| Formula | Symmetry | System | Functional | Result |
|---|---|---|---|---|
| RbAc2CoO5 | P4/mbm, #127 | - | r2SCAN+U | main component V_zz of the EFG tensor at Rb -5.55 ×10²¹ V/m²; quadrupole asymmetry parameter for rubidium 0.00; magnitude of the Rb quadrupole coupling constant 17.9 MHz; max. NQR freq. (Rb) 8.96 MHz; main component V_zz of the EFG tensor at Co 15.9 ×10²¹ V/m²; quadrupole asymmetry parameter for cobalt 0.07 |
| Pa9O2N14 | P-3 | - | r2SCAN | average Bader volume per Pa atom 16.3 Å3; average Bader volume per O atom 10.8 Å3; average Bader volume per N atom 13.6 Å3 |
| C12H12N2O8U | P-1 | - | r2SCAN+rVV10 | main component V_zz of the EFG tensor at N -8.52 ×10²¹ V/m²; quadrupole asymmetry parameter for nitrogen 0.28; magnitude of the N quadrupole coupling constant 4.21 MHz; max. NQR freq. (N) 3.45 MHz; main component V_zz of the EFG tensor at U 97.0 ×10²¹ V/m²; quadrupole asymmetry parameter for uranium 0.08 |
| Ca2IrPdSn4 | Amm2 | - | r2SCAN | Im ε_inter at ħω = 0.5 eV 43; Im ε_inter at ħω = 0.75 eV 31; Im ε_inter at ħω = 1 eV 24; Im ε_inter at ħω = 1.25 eV 21; Im ε_inter at ħω = 1.5 eV 17; Im ε_inter at ħω = 2 eV 16 |
| C18H8F16I2N4 | P-1, #2 | - | HSE06 | calculated minimum direct band gap 3.24 eV; calculated E_g^SOC 3.14 eV; calculated spin-orbit-corrected direct band-gap energy 3.14 eV |
| Tl2UNpS6 | P21/c, #14 | 237Np nuclear gamma resonance (NGR) spectrum | r2SCAN+rVV10 | neptunium isomer shift referenced to NpAl2 -5 mm/s |
| Ti2IrPt5 | Pbam | - | r2SCAN | Im ε_inter at ħω = 3 eV 34; Im ε_inter at ħω = 5 eV 7.3 |
| SrMg2Ir | Cmcm, #63 | - | r2SCAN | DOS at E_F 0.48 per eV per atom |
| Sr3Ag2Au9 | Immm, #71 | - | r2SCAN | unscreened plasma energy of the conduction electrons 4.04 eV; lowest principal unscreened plasma frequency 3.49 eV; Q_LSP (−ε′/ε″) at 633 nm 0.89; solar absorptance of an opaque sample 36 %; daylight transmittance of a 10 nm film 41 %; width of the energy range where the principal components of Re ε differ in sign 0.00 eV |
| NdCu9Al2 | I41/amd | - | r2SCAN | formation energy per atom -0.20 eV/atom |
| PbEu2SnTe4 | P4/mmm, #123 | - | r2SCAN+rVV10 | mean Bader charge on lead atoms 0.74 e; mean Bader charge on europium atoms 1.42 e; mean Bader charge on tin atoms 0.70 e; mean Bader charge on tellurium atoms -1.07 e |
| C10H18N2O6Zn2 | P21/c, #14 | - | r2SCAN+rVV10 | mean atomic volume 7.9 Å³/atom |
| Ti2CoCu | P4/mmm, #123 | - | r2SCAN | J_s 0.018 T; spin polarization at the Fermi level -26 % |
| Ba2Cu2PtO6 | R-3m, #166 | - | r2SCAN | Cu–O nearest-neighbor distance 1.83 angstrom; Pt–O nearest-neighbor distance 2.02 angstrom; Ba–O nearest-neighbor distance 2.73 angstrom |
| V6Ga7 | Cm, #8 | - | r2SCAN | formation energy per atom -0.21 eV/atom |
| YPd3Sn2 | P63/mmc | - | r2SCAN | width of the energy range where the principal components of Re ε differ in sign 0.00 eV; mean imaginary dielectric constant ε₂ due to interband transitions at wavelengths of 800 to 2500 nm 30 |
| Rb5US5 | C2/m | - | r2SCAN+rVV10 | average electron effective mass 7.20 m_e |
| Li4CePu3S8 | R-3m | - | r2SCAN | E_hull 16 meV atom⁻¹; atomization energy per atom 4.67 eV/atom; density ρ 5.51 g cm⁻³; formation energy with SOC -1.933 eV/atom |
| ScRu2Ga | P4/mmm | - | r2SCAN | position of the reflectivity dip 560 nm; reflectance at the dip 32 % |
| Ti4Mo2Zn3C3 | C2/c, #15 | - | r2SCAN | DOS at E_F 0.69 per eV per atom |
| CoHf3Se6 | R-3, #148 | - | r2SCAN | cobalt 3d density of states at the Fermi energy per eV per cobalt atom 0.30; hafnium 5d density of states at the Fermi energy per eV per hafnium atom 0.78; selenium 4p density of states at the Fermi energy per eV per selenium atom 0.094 |
| AgScTe2 | R-3m, #166 | - | r2SCAN+rVV10 | average Bader volume per Ag atom 20.3 Å3; average Bader volume per Sc atom 12.0 Å3; average Bader volume per Te atom 36.6 Å3 |
| PbNp(PO4)2 | R-3, #148 | - | r2SCAN | hole effective mass in the ab plane 20 m_e |
| Gd(SO3)F | P21/m, #11 | - | r2SCAN | formation energy per atom -2.71 eV/atom |